Computed values

At the HLE17 level, TiCrNaS<sub>4</sub> (space group Cm, no. 8) (P = 2.5 GPa) shows a magnetic moment of 0.43 μ_B/atom.
At the r2SCAN level, RhTi<sub>2</sub> (space group Fd-3m, no. 227) shows an enthalpy of formation of -0.01 eV/atom.
According to PBEsol, BaSrAuZn (space group R3m) has a volume of 35.5 Å³ per atom.
According to TPSS, VNbGaCrO<sub>8</sub> (space group Cm, no. 8) has a largest on-site spin moment of 2.747 μB.
According to optB86b-vdW, AlInLi<sub>2</sub>SeS<sub>3</sub> (space group P1, no. 1) (biaxially strained by -0.8% in the (001) plane) has a theoretical bandgap energy of 2.69 eV.
According to optPBE-vdW, Ti<sub>3</sub>Si<sub>4</sub> (space group I4/mmm, no. 139) (in the unit cell of W<sub>3</sub>Si<sub>4</sub>) has an average DOS within approximately ±0.2 eV of the Fermi level of 0.905 states/eV per atom.
According to LDA, Ga<sub>3</sub>AlTe<sub>4</sub> (space group Pm-3m, no. 221) has a volume of 24.0 Å³ per atom.
At the HSE06 level, CdZn<sub>3</sub>Te<sub>4</sub> (space group Amm2, no. 38) shows a theoretical bandgap energy of 1.98 eV.
According to PBEsol, TiNbSn2As2 (space group P4mm) has a volume of 19.4 Å³ per atom.
At the PET-OMat-S (machine-learned potential) level, ZnCd<sub>3</sub>S<sub>3</sub>Te (space group P3m1, no. 156) (remark: without LO-TO splitting) shows a highest Γ-point phonon frequency of 302 cm⁻¹.
At the HSE06 level, ZnW<sub>6</sub>Si (space group Pm-3, no. 200) shows an average DOS within approximately ±0.2 eV of the Fermi level of 0.314 states/eV per atom.
According to LAK, Ru<sub>6</sub>ZrP<sub>4</sub> (space group P-6m2, no. 187) has a volume of 14.1 Å³ per atom.
At the PET-OMAD-S (machine-learned potential) level, Al<sub>3</sub>Pt<sub>2</sub>Lu (space group P6/mmm, no. 191) shows a Hill shear modulus of 61.38 GPa, a modulus of elasticity (Hill average) of 159.1 GPa, an elastic modulus C<sub>11</sub> of 186.5 GPa, an elastic modulus C<sub>12</sub> of 83.83 GPa, an elastic modulus C<sub>13</sub> of 89.80 GPa and an elastic modulus C<sub>33</sub> of 295.4 GPa.
At the WC level, Ni<sub>9</sub>PtMn<sub>2</sub> (space group P-3m1, no. 164) shows a magnetic moment of 1.05 μ_B/atom.
According to HSE06, NbIr2Al (space group Fm-3m) has a theoretical bandgap energy of 0.00 eV.
According to LDA, MgK2ZnH4F2 (space group I4/mmm) has a highest Gamma-point phonon wavenumber of the calculated cell of 1513 cm⁻¹.